DFT results

## Co2Pt4AuCu in P4mm, +3% biaxial strain in the (110) plane, other dimensions held
DFT (PBEsol) results
mean density of states in a window of roughly ±0.2 eV centred on EF: 0.930 states/eV per atom
spin polarization P close to the Fermi level: -50.49 %
largest local magnetic moment (spin contribution): 2.034 μB
E_strain: 35.21 meV atom⁻¹
average in-plane stress (tensile positive): 12.46 GPa

## Ba2 Ge1 Mg6 Si2 in Cm
HSE06 hybrid DFT results
mean density of states in a window of roughly ±0.4 eV centred on EF: 0.305 states/eV per atom

## Al3 Hf3 Pd1 Rh2 in P-62m, under biaxial strain of -2% in the (0001) plane
r2SCAN meta-GGA results
mean density of states in a window of roughly ±0.2 eV centred on EF: 0.431 states/eV per atom
average in-plane stress (tensile positive): -3.256 GPa

## W4S3Se5 in Pm, -0.8% biaxial strain in the (001) plane
r2SCAN+D3(BJ) results
maximum first-shell Se–neighbour separation r_max: 2.526 angstrom
perpendicular strain ε⊥ along the (001) normal: 0.329 %